Calculated properties

When a neutral H interstitial in NdPd3S4 in Pm-3n (32-atom cell, from the pure elements) is calculated with SevenNet-l3i5 (machine-learned potential), the E_f is 0.20 eV.
We ran DFT-HSE06 on Sr4SbAsBr2 in No. 11 and found that its formation energy from the elements is -1.70 eV/atom.
We ran DFT-PBEsol on Te-site I in silver bismuth ditelluride in No. 166 (1 in every 14 substituted) and found that its substitution energy is -0.19 eV.
We ran DFT-PBEsol on RhNi4Cu4(001) in No. 139 (3.5 Å thick) and found that its total magnetic moment per atom is 0.42 Bohr magnetons per atom.
We ran DFT-r2SCAN on Co-site Fe in W2IrCo in No. 123 (1 in every 8 substituted) and found that its substitution energy is 0.60 eV.
We ran DFT-HSE06 on Ni substituting for Ge in alpha-quartz GeO2 in P3121 (1 in 9) and found that its theoretical HOMO-LUMO gap is 1.567 eV, its total magnetization of the cell is 4 μB and its maximum atom-resolved spin moment is 2.197 μB.
We ran DFT-PBEsol on Rh2NiAl in No. 225 and found that its electronic DOS in a window of about ±0.2 eV centered on the Fermi energy is 1.074 states/eV per atom, its mean carrier speed at the Fermi energy is 2.235 10⁵ m/s, its DOS spin polarization near EF is -49.65 %, its Hill shear modulus is 68.45 GPa, its aggregate Young's modulus Y (VRH) is 186.3 GPa and its elastic modulus C11 is 251.0 GPa.
When Ag2GeTe3(010) in No. 44 (13.1 Å thick) is calculated with r²SCAN+SOC, the electronic DOS in a window of about ±0.2 eV centered on the Fermi energy is 0.222 states/eV per atom.